monoclinic SnGeSi2O8 [P2/m, no. 10] by DFT-PBEsol → computed smallest direct gap 1.965 eV
tetragonal Al2BiLaO6 [I-42m, no. 121] by DFT (LDA) → computed smallest direct gap 2.561 eV
monoclinic ZrS2 (zirconium disulfide) [P2_1/c, no. 14] by mBJ → computed smallest direct gap 1.422 eV
tetragonal ZrO2 (zirconia) [P4_2/nmc, no. 137] by GW (G0W0@PBE) → computed smallest direct gap 5.631 eV [measured: ZrO2 (tetragonal, P42/nmc): smallest direct gap = 5.87 eV (film, nanostructure, 5 nm layers in Al2O3 nanolaminate, Al2O3 absorption subtracted, optical transmission and reflection)]